DFT results

| formula | functional | nearest surface Rh distance from adsorbate C [Å] | longest intra-adsorbate C-C bond length [Å] | longest C–H bond in the adsorbed species [Å] |
|---|---|---|---|---|
| CHCHCHCHC/Rh(111) | rev-vdW-DF2 | 1.97 | 1.46 | 1.10 |